| formula | symmetry | method | free energy of adsorbed OH [eV] | overpotential of oxygen evolution [V] | free energy of the step from OH to O [eV] | distance from 1.6 eV of the free energy of the step from OH to O [eV] |
|---|---|---|---|---|---|---|
| Sc2VO5 | P1, No. 1 | r²SCAN+U | 0.13 | 1.48 | 0.61 | 0.99 |
| Ba6CaNi2W3O18 | P-3m1, No. 164 | DFT (r2SCAN) | 0.47 | 0.86 | 2.09 | 0.49 |